First-principles data

formula	space group	case	method	remark	result
4H-silicon carbide	#186	F interstitial paired with a C antisite on the Si site, at the h site of Si, total magnetic moment 1 μ_B for q = 0 and 0 μ_B for q = -1, metastable configuration for q = -1	HSE06 + one-dimensional multiphonon theory	one charge is never the lowest (negative U); the pair isn't bound at some charges; such values missed their lab check badly, and real capture can be far faster	direct multiphonon electron capture cross-section at 300 K, charge state 0 1.1e-15 cm²; direct multiphonon electron capture cross-section at 150 K, charge state 0 1.3e-15 cm²; direct multiphonon electron capture cross-section at 450 K, charge state 0 9.4e-16 cm²; electron capture coefficient C_n at 300 K by direct multiphonon capture, initial charge state 0 2.1e-08 cm³/s; E_σ for electron capture near 300 K, initial charge state q = 0 -0.01 eV
HfO2 (hafnium oxide)	#29	C-on-O substitution, oxygen site having 4 hafnium neighbours, mean distance 2.18 Å, excess of spin-up over spin-down worth 0 μB at charge +2 and 1 μB at charge +1, charge +2 relaxed to a metastable form	HSE06 + one-dimensional multiphonon theory	such values missed their lab check badly, and real capture can be far faster	direct MPE hole capture cross section at 300 K (initial charge +1) 1.4e-21 cm²; direct MPE hole capture cross section at 150 K (initial charge +1) 5.1e-23 cm²; direct MPE hole capture cross section at 450 K (initial charge +1) 1.5e-20 cm²; nonradiative hole capture coefficient at 300 K, direct multiphonon emission, for a centre initially in charge state +1 9e-15 cm³/s; thermal activation energy of σ_p near 300 K, hole capture by the defect in charge state +1 0.14 eV
diamond cubic silicon	-	Te substitutional paired with a Sb substitutional, total spin moment of 0 μB in the +1 charge state and 1 μB in the 0 charge state	HISS + one-dimensional multiphonon theory with HSE06 coupling	it has rearranged away from the named sites; depends on the cell's size; from an extrapolated curve; near or past the s-wave limit, so it only shows fast capture; such values missed their lab check badly, and real capture can be far faster	direct multiphonon electron capture cross-section at 300 K, charge state +1 2.8e-13 cm²
wurtzite gallium nitride	-	N self-interstitial paired with an As-on-N substitution, N↑ − N↓ equivalent to 0 μB at q = +1 and 1 μB at q = 0, higher-lying local minimum at q = +1	HSE06 + one-dimensional multiphonon theory	the pair isn't bound at some charges; other routes probably dominate; such values missed their lab check badly, and real capture can be far faster	direct multiphonon electron capture cross-section at 300 K, charge state +1 3.4e-22 cm²; direct multiphonon electron capture cross-section at 150 K, charge state +1 1.5e-22 cm²; direct multiphonon electron capture cross-section at 450 K, charge state +1 1.3e-21 cm²; electron capture coefficient C_n at 300 K by direct multiphonon capture, initial charge state +1 8.9e-15 cm³/s; E_σ for electron capture near 300 K, initial charge state q = +1 0.07 eV; direct MPE hole capture cross section at 300 K (initial charge 0) 1.4e-20 cm²